An N atom (in C4H13N2Si; bonded to 2 C and Si; accepting an H bond from O) of the adsorbed product of the step O-H* + SiH(NMe2)3 → O-SiH(NMe2)2* + HNMe2 on hydroxylated α-cristobalite SiO₂(101) (single silanols, 4.9 OH/nm²) (coverage 0.61 × 10¹⁴ cm⁻²) was studied in PBEsol ΔSCF on r2SCAN+rVV10 geometries (remark: its lab check passed, but had no case like this; the product may have lower forms), where its N 1s binding energy (referenced to the vacuum level of the adsorbate-free surface, calibrated to one measured line) equals 404.62 eV.